Computed values

Within DFT-r2SCAN, LaNiPdGe2 (P4/nmm, No. 129) is found to have a reflectance (450 nm) of 38 %, a reflectance (550 nm) of 49 %, a reflectance (633 nm) of 47 % and a reflectance (650 nm) of 48 %.

Within DFT-r2SCAN, La7Mg (Fm-3m, No. 225) is found to have a reflectance (450 nm) of 74 %, a reflectance (550 nm) of 75 %, a reflectance (633 nm) of 75 % and a reflectance (650 nm) of 75 %.

La2Cu2Ge3 (Cmcm, No. 63) was studied in DFT-r2SCAN, where its reflectance (450 nm) equals 50 %, its reflectance (550 nm) equals 51 %, its reflectance (633 nm) equals 52 % and its reflectance (650 nm) equals 52 %.

Within DFT-r2SCAN, Zn4In2Ga5 (C2/m) is found to have a reflectance (450 nm) of 82 %, a reflectance (550 nm) of 81 %, a reflectance (633 nm) of 82 % and a reflectance (650 nm) of 82 %.

Within DFT-r2SCAN, Pd6AuIn2 (C2/m, No. 12) is found to have a reflectance (450 nm) of 51 %, a reflectance (550 nm) of 59 %, a reflectance (633 nm) of 63 % and a reflectance (650 nm) of 64 %.

Ca2MgRh4P3 (P-4m2) was studied in DFT-r2SCAN, where its reflectance (450 nm) equals 49 %, its reflectance (550 nm) equals 55 %, its reflectance (633 nm) equals 55 % and its reflectance (650 nm) equals 55 %.

Co5B2P (I4/mcm) was studied in DFT-r2SCAN, where its reflectance (450 nm) equals 45 %, its reflectance (550 nm) equals 52 %, its reflectance (633 nm) equals 55 % and its reflectance (650 nm) equals 56 %.

Sr2Pt4GeAs3 (P-4m2, No. 115) was studied in DFT-r2SCAN, where its reflectance (450 nm) equals 39 %, its reflectance (550 nm) equals 45 %, its reflectance (633 nm) equals 54 % and its reflectance (650 nm) equals 54 %.

Hf5VSb2 (I4/mcm, No. 140) was studied in DFT-r2SCAN, where its reflectance (450 nm) equals 48 %, its reflectance (550 nm) equals 50 %, its reflectance (633 nm) equals 54 % and its reflectance (650 nm) equals 54 %.

Within DFT-r2SCAN, ZrCoP (Pnma, No. 62) is found to have a reflectance (450 nm) of 48 %, a reflectance (550 nm) of 50 %, a reflectance (633 nm) of 53 % and a reflectance (650 nm) of 54 %.

Within DFT-r2SCAN, Ba4Pt2Au5 (P2/m, No. 10) is found to have a reflectance (450 nm) of 37 %, a reflectance (550 nm) of 39 %, a reflectance (633 nm) of 41 % and a reflectance (650 nm) of 41 %.

Within r2SCAN+rVV10, La5AuSe4 (Immm) is found to have a reflectance (450 nm) of 19 %, a reflectance (550 nm) of 22 %, a reflectance (633 nm) of 39 % and a reflectance (650 nm) of 44 %.

Within DFT-r2SCAN, LaPdAu2Zn2 (Cmmm, No. 65) is found to have a reflectance (450 nm) of 44 %, a reflectance (550 nm) of 49 %, a reflectance (633 nm) of 63 % and a reflectance (650 nm) of 65 %.

ZnGa2AlAs4 (I-42m, No. 121) was studied in DFT-r2SCAN, where its reflectance (450 nm) equals 31 %, its reflectance (550 nm) equals 21 %, its reflectance (633 nm) equals 15 % and its reflectance (650 nm) equals 14 %.

Within DFT-r2SCAN, Ca2MgIr3Si4 (P-4m2) is found to have a reflectance (450 nm) of 47 %, a reflectance (550 nm) of 54 %, a reflectance (633 nm) of 67 % and a reflectance (650 nm) of 68 %.

Within DFT-r2SCAN, YSc3Ag4 (P4/mmm) is found to have a reflectance (450 nm) of 36 %, a reflectance (550 nm) of 37 %, a reflectance (633 nm) of 46 % and a reflectance (650 nm) of 49 %.

BaSrCa2Ni (P4/mmm) was studied in DFT-r2SCAN, where its reflectance (450 nm) equals 53 %, its reflectance (550 nm) equals 59 %, its reflectance (633 nm) equals 58 % and its reflectance (650 nm) equals 58 %.

Within DFT-r2SCAN, HfAs2 (I4/mcm, No. 140) is found to have a reflectance (450 nm) of 51 %, a reflectance (550 nm) of 47 %, a reflectance (633 nm) of 45 % and a reflectance (650 nm) of 44 %.

Within DFT-r2SCAN, La8NiGa2 (C2/m, No. 12) is found to have a reflectance (450 nm) of 63 %, a reflectance (550 nm) of 64 %, a reflectance (633 nm) of 64 % and a reflectance (650 nm) of 64 %.

Within DFT-r2SCAN, Ca2ZnSn (P21/m, No. 11) is found to have a reflectance (450 nm) of 53 %, a reflectance (550 nm) of 58 %, a reflectance (633 nm) of 61 % and a reflectance (650 nm) of 62 %.

Within DFT-r2SCAN, BaCu5AuP2 (P4/mmm, No. 123) is found to have a reflectance (450 nm) of 37 %, a reflectance (550 nm) of 48 %, a reflectance (633 nm) of 48 % and a reflectance (650 nm) of 47 %.

Within DFT-r2SCAN, BaSrAuIn (Amm2) is found to have a reflectance (450 nm) of 39 %, a reflectance (550 nm) of 47 %, a reflectance (633 nm) of 55 % and a reflectance (650 nm) of 57 %.

Within DFT-r2SCAN, Mg6In5 (Cmmm) is found to have a reflectance (450 nm) of 80 %, a reflectance (550 nm) of 80 %, a reflectance (633 nm) of 78 % and a reflectance (650 nm) of 77 %.

Within DFT-r2SCAN, Ca3InAl (Cmcm, No. 63) is found to have a reflectance (450 nm) of 51 %, a reflectance (550 nm) of 58 %, a reflectance (633 nm) of 65 % and a reflectance (650 nm) of 65 %.